Computed values

DFT-PBEsol gives the band of the antisymmetric C-H stretch of CH3 bonded to C (6 modes per cell) at the reacting site after the step O-H* + Hf(NEtMe)4 → O-Hf(NEtMe)3* + HNEtMe on (OH + H)/Si(100)-(2×1) with one pair on every dimer and all pairs oriented alike along the row (supercell cross-section 1.2 nm²) (remark: not checked against measurements; the product may have lower forms) an infrared intensity (per cell, field normal to the surface) of 26 km/mol.
DFT-r2SCAN predicts that an extra Al atom in hydrogenated amorphous silicon carbide (SiC:H) with 42% H (charge +3, mean over cells' lowest sites) (remark: the glass is a bond-switching model) has a net spin moment of 0 μB.
DFT-HSE06 gives a S_O center in ZnGaInO4 (P2/m, #10) (Ga and Zn ordered in rows, charge +3, spin 1/2, on the O site with 3 In and 1 Zn at a mean 2.12 Å, about C1 symmetry, nucleus: In with 6 O at 2.14 to 2.23 Å, 4.22 Å from the atom with the most spin) (remark: this charge is never the stable one; the isotropic part lacks core polarization) an isotropic ¹¹⁵In hyperfine coupling a of 0.55 MHz and an axial ¹¹⁵In hyperfine coupling b (A∥ = a + 2b) of 7.72 MHz.
DFT-PBEsol gives adsorbed Au cluster of size n = 4 on Cu(111) (most stable structure located, not reacted with the substrate) (remark: the same calculation in r2SCAN+rVV10 missed its lab check; a larger cell may hold a lower, longer shape) a binding energy per atom against isolated adatoms (positive if bound) of 0.17 eV, an energy to detach one atom as an isolated adatom of 0.21 eV, an energy per atom relative to the bulk metal of 0.24 eV, a binding energy per atom against free atoms (positive if bound) of 3.49 eV and an energy to split into adsorbed clusters of 2 and 2 atoms of 0.46 eV.
DFT-r2SCAN gives the (As_Si–B_Si) defect complex in alpha-quartz SiO2 (P3221, #154) (charge 0, C1 symmetry, local vibrational mode: the 2nd highest of 3, in a phonon gap) (remark: its lab check passed, but had no case like this; the structure may be metastable in r2SCAN) a harmonic wavenumber of 942 cm-1, a harmonic wavenumber (¹⁰B in place of ¹¹B at the defect's B) of 946 cm-1 and a harmonic wavenumber (¹⁸O in place of ¹⁶O at an O 1.73 Å from the defect's B) of 907 cm-1.
transition-state theory on optB88-vdW//r²SCAN+rVV10 predicts that the reaction Ru(C6H6)(chd·H)* + H2 → RuH(C6H6)* + chd·H2 on amorphous Si3N4 with 4.3 NH2 and 4.3 NH per nm², carrying the product of N-H* + Ru(C6H6)(chd) → N-Ru(C6H6)(chd·H)* (1.16 nm² supercell, gas pressure 10 Pa) (remark: not checked against measurements; a lower path may exist; a spin crossing wasn't calculated; its edge-sharing tetrahedra may be unusually reactive; one patch of a glass that a learned potential made; the precursor's own reaction is doubtful; the slab has a lower form; with estimated vibrations) has a log10 of the rate constant of the reaction from the adsorbed state in s⁻¹ (250 °C) of 6.5.
r²SCAN+rVV10 predicts that the reaction [C4H10O3P]H* + Ru(EtCp)2 → [C4H10O3P]Ru(EtCp)* + EtCpH (Ru(EtCp)2 = bis(ethylcyclopentadienyl)ruthenium) at a full inhibitor layer of butylphosphonic acid (bound by BuPO3H2 → PC4H10O3* + ½ H2; 5.7 per nm²), less one molecule per cell, on clean (0001) surface of ruthenium (simulation cell cross-section 1.57 nm²) (remark: not checked against measurements; from a constrained structure, not a true saddle; the reference layer relaxed to a lower form) has a transition-state energy (relative to the separated reactants) of 3.58 eV and an activation barrier (from the adsorbed state) of 4.29 eV.
DFT-HSE06 gives a Co_Hf center in m-HfO2 (charge 0, spin 5/2, about C1 symmetry, nucleus: O with 1 Co at 2.13 Å and 2 Hf at 2.22 to 2.25 Å, 2.13 Å from the atom with the most spin) (remark: a lower, rearranged state exists) a principal ¹⁷O hyperfine value (smallest in size) of 1.74 MHz, a principal ¹⁷O hyperfine value (middle in size) of 9.77 MHz, a principal ¹⁷O hyperfine value (largest in size) of -66.4 MHz and a core-polarization part of the isotropic ¹⁷O hyperfine coupling of 23.2 MHz.
rev-vdW-DF2 predicts that MoF5 on B-precovered Mo(110) (23.2 B/nm²) (cell cross-section 1.12 nm^2) (remark: a ligand has nearly left the adsorbed molecule) has a shortest bond from adsorbate Mo to surface B of 2.41 Å, a shortest bond from adsorbate F to surface B of 1.40 Å and a longest Mo-F bond length within the adsorbate of 2.49 Å.
r²SCAN + T-matrix and Boltzmann transport predicts that B at the Zn position in SeZn (defect charge +1, carrier-phonon scattering not included) (remark: this method missed its lab check on dopants that give free carriers; the defect's scattering is probably a little low) has a threshold defect concentration (lowering the lattice thermal conductivity at 300 K by 10%) of 3.4e+19 cm⁻³ and a threshold defect concentration (lowering the lattice thermal conductivity at 300 K by 50%) of 6.5e+20 cm⁻³.
DFT-r2SCAN gives the Σ9 (111)/(-1-15)[1-10] asymmetric tilt grain boundary in diamond-cubic C (remark: the boundary was relaxed in a higher electronic state) a shortest C-C distance of 1.45 Å.
HSE06-D3(BJ)//r²SCAN+rVV10 gives the reaction OH* + EtOH → OEt* + H2O (EtOH = ethanol) on a-Al2O3 with a surface OH coverage of 7.2 per nm² (simulation cell cross-section 1.11 nm²) (remark: not checked against measurements; one patch of a glass that a learned potential made; the slab has a lower form) a reaction energy (from the separated reactants to the adsorbed products) of -0.51 eV, a reaction energy (from the separated reactants to the separated products) of -0.09 eV and a desorption energy of the gaseous product of 0.42 eV.
r²SCAN+rVV10 predicts that a Ru(0001)/m-Hf0.5Zr0.5O2(001) (P21/c)/Ru(0001) capacitor under short-circuit boundary conditions (8 cation planes thick, ordered alloy, clamped to the polar phase's lattice, twofold axis a along the polar phase's long axis, hcp Ru strained to fit the film, abrupt single-domain model) (remark: not checked against measurements; the electrode is strained by up to 5.9%) has an out-of-plane electric field in the film (magnitude) of 0.0 MV/cm.
DFT-PBEsol gives YIr3B2 (P6/mmm) (r2SCAN structure) a mean Fermi velocity of 5.94 ×10⁵ m/s.
RPBE//rev-vdW-DF2 predicts that an atomic O adlayer on the Ni/Si-terminated NiSi(010) surface (b < a < c) (cell cross-section 1.16 nm^2) (remark: not checked against measurements; the surface itself rearranges; at best metastable in rev-vdW-DF2; may be far too high, as forms that rebuild the surface were set aside) has a mean formation energy per adsorbate (17.3 per nm², against O2(g)) of -2.66 eV.
HSE06 at r²SCAN's lattice predicts that the (Mn_Ga–H_i) defect complex in GaN (charge 0, C3v symmetry, local vibrational mode: the 3rd highest of 3, mostly of atoms other than the defect's H, in a phonon gap) (remark: its lab check passed, but had no case like this) has a harmonic wavenumber of 497 cm-1.
r²SCAN ΔSCF on HSE06 geometries predicts that a C atom (bonded to 1 H at 1.09 Å and 3 Si at 1.86 to 1.88 Å; 0.8 Å into the 4H-SiC from the interface at the C face (000-1) of 4H-SiC) in a stack of model 4 of SiO2 on polar 4H-SiC surfaces (remark: atoms' shifts narrowly missed their lab check; one small model of the interface) has a core-level C 1s binding-energy shift (relative to the mean line inside the 4H-SiC) of 0.28 eV.
optB88-vdW//rev-vdW-DF2 gives the reaction Ni(tmeda)Cl2* + Si* → Ni(tmeda)Cl* + SiCl* on Ni-terminated δ-Ni2Si(100) (axes b < a < c) (tmeda: tetramethylethylenediamine) (remark: this method puts whole depositions too far uphill; the surface itself rearranges) a reaction energy (each species adsorbed separately) of -1.00 eV.
DFT-r2SCAN predicts that V_N defect in the interface region of SiO2 on GaN(1-100) (1.8 Å into the GaN from interface 2, at a site bonded to 4 Ga, Fermi level at the VBM of GaN, against N2 molecules) (remark: one site in one model; not checked against measurements) has a formation energy (charge +3) of 1.45 eV, a formation energy (charge 0) of 3.52 eV and a formation energy (charge -1) of 6.08 eV.
PBE0-D3(BJ)/SMD//B3LYP-D4 with no outer waters gives the aqueous conversion of [Cu(NH3)4(H2O)2]²⁺ (octahedral, doublet) to [Cu(NH3)4(H2O)]²⁺ (square pyramidal, doublet) (balanced by liquid water) (remark: not checked against measurements) a standard Gibbs energy change at 25 °C of -7.9 kJ/mol.